Calculated properties

amorphous InGaZnO4, Zn atom (bonded to 4 O; 3.64 Å from the defect) at interstitial H (charge -1; as a hydroxyl; nearest metals Zn at 2.3 Å, Zn at 2.5 Å, Zn at 2.6 Å, In at 2.7 Å and Ga at 3.3 Å) by DFT-r2SCAN (remark: such values missed their lab check; a learned potential made the glass; it may ionize in a larger cell; metals trap two of the electrons, and in HSE06 such forms are almost never as stable as charge +1) -> quadrupole coupling C_Q of ⁶⁷Zn 16.8 MHz, field-gradient asymmetry η 0.09
4H-silicon carbide [#186], nickel dopant on a silicon site, 4H polytype, charge -1, spin 3/2, on the hexagonal site of Si, about C3v symmetry, nucleus: Si with 4 C at 1.85 to 1.90 Å, 3.08 Å from the atom with the most spin, mean of 3 alike by r2SCAN on HSE06 geometries (remark: the isotropic part lacks core polarization) -> isotropic ²⁹Si hyperfine coupling a -0.81 MHz, axial ²⁹Si hyperfine coupling b (A∥ = a + 2b) -0.56 MHz
NiPdP [P-62m], r2SCAN structure by DFT-r2SCAN -> product ρλ of resistivity and mean free path (constant mean free path, along a) 12.7 ×10⁻¹⁶ Ω m², product ρλ of resistivity and mean free path (constant mean free path, along c) 11.7 ×10⁻¹⁶ Ω m², product ρλ of resistivity and mean free path (constant mean free path, from the conductivity's mean over directions) 12.4 ×10⁻¹⁶ Ω m²
gas-phase dissociation CH2C≡CH → C2H + CH2, parent molecule: propargyl radical by B2GP-PLYP-D3(BJ)//ωB97X-D3(BJ) (remark: not checked against measurements) -> bond dissociation energy at 0 K 6.33 eV
amorphous In-Ga-Zn oxide (In:Ga:Zn = 1:1:2), Zn atom (neighbours O at 1.87, 1.99, 2.02 and 2.03 Å; nearest metal Zn at 2.95 Å; 4.84 Å from the defect) at an O vacancy holding one H (charge 0; as H on metal; the missing O was bonded to 2 Ga and 1 Zn; nearest metals In at 1.9 Å, Zn at 2.2 Å, Ga at 2.7 Å, In at 3.0 Å and Ga at 3.1 Å) by DFT-r2SCAN (remark: not checked against measurements; a learned potential made the glass; it may ionize in a larger cell; the isotropic part lacks core polarization; this form is never the stable one in HSE06) -> isotropic ⁶⁷Zn hyperfine coupling 16.8 MHz, principal ⁶⁷Zn hyperfine value (smallest in size) 15.5 MHz, principal ⁶⁷Zn hyperfine value (middle in size) 16.1 MHz, principal ⁶⁷Zn hyperfine value (largest in size) 18.9 MHz
hydroxylated wurtzite ZnO(0001), with 5.6 bridging OH per nm², reaction O-H* + Ga(NMe2)3 → O-Ga(NMe2)2* + HNMe2 (first ligand exchange), 1.08 nm² cell by r2SCAN+rVV10 (remark: the polar slab has an unscreened field) -> H-N distance at the transition state (a bond that the reaction forms) 1.76 Å, Ga-O distance at the transition state (a bond that the reaction forms) 1.86 Å, O-H distance at the transition state (a bond that the reaction breaks) 0.99 Å, Ga-N distance at the transition state (a bond that the reaction breaks) 2.64 Å, lower bound on the transition state's imaginary frequency 87 cm-1
cleavage of the Ge–H bond in the germanium cluster model Ge(GeH3)3–H by HF in aqueous solution, 3 further explicit waters, etchant at 1 mol/L, direct path with no adduct by PBE0-D3(BJ)/SMD//B3LYP-D4 (remark: this method missed its lab check; the change with temperature is unreliable; ωB97M-V's barriers for Ge and SiGe are far above those from measured etch rates) -> log10 of the Eyring rate per bond in s⁻¹ (80 °C, 1 mol/L of etchant) -9.8
gas-phase reaction BMe2(iPr) → BHMe2 + propene by ωB97M(2)//PBE0-D3(BJ) (remark: not checked against measurements) -> reaction enthalpy at 298 K 122.3 kJ/mol
substitutional Cu on the Al site at the Σ3 (112)[1-10] symmetric tilt grain boundary of CsCl-type NiAl, one solute atom per 0.80 nm² by RPBE (remark: not checked against measurements) -> Rice-Wang change in the work of separation per solute atom (negative if embrittling) (solute at its most stable site on either fracture surface) 0.07 eV
CpH adsorbed on Ru/Si-terminated CsCl-type RuSi(110) by detailed balance with unit sticking on r2SCAN+rVV10//rev-vdW-DF2 (remark: the same calculation in rev-vdW-DF2 missed its lab check on binding energies) -> log10 of the desorption rate constant in s⁻¹ (200 °C) 2.7, log10 of the desorption rate constant in s⁻¹ (300 °C) 5.4, log10 of the desorption rate constant in s⁻¹ (400 °C) 7.2
bare a-Al2O3, reaction Hf(NMe2)4 → Hf(NMe2)3* + NMe2* (Hf(NMe2)4 = tetrakis(dimethylamido)hafnium) at a full inhibitor layer of (dimethylamino)trimethylsilane (bound by SiMe3(NMe2) → SiC4H12N* + CH3*; 0.9 per nm²), 1.11 nm² cell by r2SCAN+rVV10 (remark: not checked against measurements; an unconfirmed saddle; one patch of a glass that a learned potential made) -> transition-state energy (relative to the separated reactants) 0.25 eV, activation barrier (from the adsorbed state) 1.35 eV
the reaction CCHCHCHCC* → CCHCHCHC* + C* on Al/Sc-terminated Al3Sc(111) by harmonic transition-state theory on RPBE//rev-vdW-DF2 (remark: an adsorbed atom has sunk below the surface) -> log10 of the backward rate constant in s⁻¹ (300 °C, per site at unit coverages) 3.1